First-principles data

TASK predicts that interstitial O near the interface of amorphous Al2O3 on bixbyite In2O3(001) (0.0 Å into the amorphous Al2O3 from interface 2, bonded to 1 Al + 1 In + 1 O at charge +2, bonded to 4 In at charge -2) (remark: one site in one model; the defect moves or rebonds away from this site; its depth differs with its charge; the same calculation in HSE06 missed its lab check) has an ε(0/-2) − E_VBM of bixbyite In2O3 of 1.84 eV.